First-principles data

## Sr2MgSn8 (P4/mmm)
r2SCAN results
field gradient Vzz (Mg): 0.09 ×10²¹ V/m²
field gradient's asymmetry (Mg): 0.00
quadrupole coupling size (Mg): 0.415 MHz
highest NQR line (Mg): 0.125 MHz

## Ru2AlSi (P4/mmm)
r2SCAN results
states at the Fermi level per eV per atom of its element (Ru 4d): 0.67
states at the Fermi level per eV per atom of its element (Al 3p): 0.098
states at the Fermi level per eV per atom of its element (Si 3p): 0.098

## hexagonal lanthanum silver silicide LaAgSi (#186)
r2SCAN results
energy of formation: -0.62 eV per atom

## orthorhombic VNiZn intermetallic (#59)
r2SCAN results
calculated band gap: 0.00 eV

## triclinic C11H8AgN3O3S (#2)
HSE06 results
calculated band gap: 3.80 eV

## orthorhombic Sn2(PO4)Cl (#40)
r2SCAN results
mean Bader charge (Sn): 1.50 e
mean Bader charge (P): 3.87 e
mean Bader charge (O): -1.53 e
mean Bader charge (Cl): -0.74 e

## Ba2InBi4 (I4/mmm)
r²SCAN+rVV10 results
states at Fermi level with spin-orbit coupling: 0.46 per eV per atom

## tetragonal ordered Hf0.5Ti0.5In (#123)
r2SCAN results
volume: 20.4 Å³ per atom

## trigonal TeSe2 (#164)
r²SCAN+rVV10 results
mean electron mass: 0.10 electron masses

## hexagonal Pt3Ag3Au intermetallic (#176)
r2SCAN results
resistivity times mean free path along worst axis: 20.0 ×10⁻¹⁶ Ω m²

## Sr7Mn4O15 (P21/c)
r²SCAN+U results
net moment: 0.00 μB per atom

## AgCuGa2Se4 (I-4)
r2SCAN results
elastic constant (C16): 0.6 GPa

## orthorhombic Hf11Co4Al9 intermetallic (#65)
r2SCAN results
mean Bader basin volume (Hf): 16.3 Å³
mean Bader basin volume (Co): 19.0 Å³
mean Bader basin volume (Al): 18.1 Å³

## triclinic (NH4)2Si(NH3)S3·2NH3 (#2)
r²SCAN+rVV10 results
distance to the next valence band: 0.00 eV

## tetragonal Y2Sc2Si2O (#139)
r2SCAN results
energy of formation: -1.55 eV per atom

## Y3Rh4Sn4 (Immm)
r2SCAN results
states at Fermi level with spin-orbit coupling: 0.52 per eV per atom